DFT results

monoclinic Mo2SSe3 (space group Cm)
functional: r2SCAN+rVV10
computed direct band gap: 1.404 eV

tetragonal CsLiBr2 (cesium lithium bromide) (space group P4/nmm), (100) face, 7.8 Å thick film
functional: HSE06@PBE
computed direct band gap: 5.193 eV

monoclinic SnPtS2Se2 (space group P2/m), isolated sheet, thickness 1 layer
functional: HSE06@PBE
computed direct band gap: 2.273 eV

rock-salt magnesium sulfide (001) surface (space group Fm-3m), 12.9 Å thick film
functional: HSE06@PBE
computed direct band gap: 4.269 eV

Al2PAs (space group R3m), (11-20) surface, 13.8 Å film
functional: revPBE
computed direct band gap: 1.287 eV

ilmenite magnesium metastannate
functional: HSE06@PBE
computed direct band gap: 4.599 eV

monoclinic NbOBrI (space group C2), isolated sheet, 2-layer slab
functional: DFT (LDA)
computed direct band gap: 0.703 eV

YTeF (space group P4/nmm), (100) surface, 12.2 Å film
functional: LAK
computed direct band gap: 1.337 eV